First-principles data

Task: estimate the r²SCAN on HSE06 geometries result for the Mn-F pair (Mn_{Ga}–F_{i}) in wurtzite GaN in P63mc, #186 (charge 0, spin 3/2, about Cs symmetry, nucleus: N with 3 Ga at 1.93 to 2.05 Å and 1 Mn at 1.97 Å, 1.97 Å from the atom with the most spin, mean of 2 alike) (remark: in a test radical the isotropic part was over 25% off the all-electron value).
Answer: isotropic ¹⁴N hyperfine coupling a -0.80 MHz and axial ¹⁴N hyperfine coupling b (A∥ = a + 2b) -2.07 MHz

Task: estimate the r²SCAN molecular dynamics result for the recoil ejection of SiCl from the surface of Si(100)-(2×1) surface with all dimers doubly occupied by Cl (one per dimer atom) (kick 50° from the outward normal at a random open azimuth to the group SiCl as a whole, which has 3 Si-Si bonds to the surface and whose Si lies 1.94 Å below the highest atom, 1.18 nm² cell at 0 K, one trajectory after a recoil of 8.587 eV, the departing fragment being the kicked atoms with any ligands that hung on them, less any that have broken away) (remark: may be off, as the trajectory didn't conserve energy well).
Answer: magnetic moment within the departing fragment's atomic spheres (at 589.18 fs) 0.00 μB

Task: estimate the LAK on r²SCAN geometries result for an O atom (bonded to 4 In; 2.58 Å from the defect) at interstitial H (charge -1; as H on metal; nearest metals In at 1.8 Å, In at 2.0 Å, In at 2.9 Å, In at 3.1 Å and In at 3.1 Å) in amorphous In2O3 (a-In2O3) (remark: such values missed their lab check; a learned potential made the glass; usually not the lowest form at this charge; includes a lasting rearrangement of the glass).
Answer: quadrupole coupling C_Q of ¹⁷O 1.71 MHz

Q: What does B2GP-PLYP-D3(BJ)//ωB97X-D3(BJ) give for the gas-phase dissociative ionization e⁻ + RhCp(CO)(thf) → RhCp(CO) + THF⁺ + 2 e⁻ (thf: tetrahydrofuran) (remark: not checked against measurements; a ground state's spin is unsure)?
A: The thermochemical threshold energy at 0 K is 10.42 eV.

Q: What does harmonic transition-state theory on optB88-vdW//rev-vdW-DF2 give for the reaction BH3* → BH2* + H* on Mo(110) precovered with 4.5 N(CH3)2 per nm² (1.12 nm² cell) (remark: the same calculation in rev-vdW-DF2 missed its lab check on clean surfaces' barriers; the layer rearranges into a higher form than its reference, and a lower one may exist)?
A: The log10 of the forward rate constant in s⁻¹ (200 °C) is 11.4, the log10 of the forward rate constant in s⁻¹ (300 °C) is 11.7, the log10 of the forward rate constant in s⁻¹ (400 °C) is 12.0 and the log10 of the backward rate constant in s⁻¹ (300 °C, per site at unit coverages) is 10.1.

Task: estimate the HSE06 hybrid DFT result for a Ge dangling bond (backed by three Ge) with added OH near the GeO2/Ge(001) interface (1.4 Å into the Ge from interface 2) (remark: one site in one model; shallow levels aren't counted; a lower structure may be missing; the passivant also bonds to other atoms; its depth differs with its charge).
Answer: stable charge across the gap of Ge 0.00 e

Task: estimate the r2SCAN meta-GGA result for an O atom (bonded to 2 In and 1 Ga; 3.75 Å from the defect) at an O vacancy holding two H (charge 0; as two H on metals; the missing O was bonded to 2 In and 1 Ga; nearest metals Ga at 1.9 Å, In at 2.0 Å, In at 2.1 Å, In at 3.4 Å and In at 3.8 Å) in amorphous oxide of In and Ga in the atomic ratio 2:1 (remark: such values missed their lab check; a learned potential made the glass; the structure isn't a minimum in HSE06; includes a lasting rearrangement of the glass).
Answer: quadrupole coupling C_Q of ¹⁷O 4.33 MHz and field-gradient asymmetry η 0.78

Task: estimate the r²SCAN ΔSCF on HSE06 geometries result for an O atom (bonded to 3 Ga at 1.86 to 1.95 Å; 2.5 Å from the defect's centre; 6.0 Å into the β-Ga2O3 from the other interface) at an O vacancy (charge 0; 6.0 Å into the β-Ga2O3 from the interface) in a stack of non-crystalline Al2O3 on the (-201) plane of beta-phase Ga2O3 (remark: atoms' shifts narrowly missed their lab check; one small model of the interface; the glass has partly ordered).
Answer: core-level O 1s binding-energy shift (relative to the mean line inside the β-Ga2O3 without the defect) 0.09 eV